1. (1 1 0)-oriented B4 Ta1 W3 surface (Pmm2): DFT-r2SCAN surface energy 2.62 J/m2
2. Nb35WN18 (Cm): DFT-r2SCAN shear modulus 134 GPa, Young's modulus 345 GPa
3. O2 Sb5 Tl13 (P-1): r2SCAN+rVV10 volume 28.9 Å³/atom
4. B6 O12 Sn1 Tl2 (R-3): DFT-r2SCAN volume 12.3 Å³/atom
5. Ag1 Cs1 Te1 (P213): the study of doping limits (r2SCAN, against HSE06's band edges) p-type doping limit above the valence-band top -0.17 eV, n-type doping limit below the conduction-band bottom 0.67 eV, lower doping limit -0.17 eV
6. Al1 O4 V2 (R-3m): DFT-r2SCAN (remark: the magnetic order is undecided) net moment 0.00 μB/atom
7. (01-12)-oriented Co1 Ni1 surface (R-3m): DFT-r2SCAN work function 4.79 eV
8. Cu8 Mo3 Te16 W1 (P-4m2): r2SCAN+rVV10 net moment 0.00 μB/atom
9. (0 1 0)-oriented N3 Ni8 Zn2 surface (Cmmm), spin polarization neglected: DFT-r2SCAN surface energy 0.77 J/m2
10. Zn1 Zr3 (Pm-3n): DFT-r2SCAN bulk modulus 100 GPa
11. (1 1 1)-oriented Ir1 Mn1 Te1 surface (F-43m): DFT-r2SCAN surface energy 0.92 J/m2
12. (10-10)-oriented Ga1 Te3 Y4 surface (P63/mmc): DFT-r2SCAN (remark: on (10−10), N next to Y, H to Ga and Y) barrier to splitting adsorbed NH3 in r2SCAN 1.06 eV, transition-state energy for splitting NH3 in r2SCAN -0.14 eV